Computed values

crystal	symmetry	system	method	remark	result
ScInS2	#194	(11-20)-oriented surface, t_film = 5.5 Å	HSEsol	-	computed band gap 1.86 eV
Mg4VO5	#87	(001)-oriented surface, t_film = 8.5 Å	DFT (PBEsol)	not the ground state	net moment 0.29 μB/atom
rutile germanium dioxide	-	Mg replacing Ge (MgGe), site fraction 1/8	DFT (PBEsol)	doubtful: the moment doesn't fit the electron count, so bands are partly filled on this k-mesh	net spin moment of the cell 0.904 μB; largest spin moment on one atom 0.103 μB
MoIr2Al8	#71	neutral antisite Al on the Ir sublattice (AlIr), supercell size: 44 atoms, reference: pure elements	DFT (PBEsol)	-	defect formation energy 4.06 eV